When CaLa2O4 [Fd-3m] is calculated with HSE06, the formation energy is -3.30 eV/atom.

We ran LDA on RuInF6 [R-3m] (remark: not the ground state; doubtful) and found that its formation energy is -2.04 eV/atom.

We ran GGA-PBEsol on Pd4In3Sn3 [P2/c] and found that its formation energy is -0.44 eV/atom.

When Zn4Pb3SiAs8 [C2] is calculated with GGA-PBEsol, the formation energy is -0.02 eV/atom.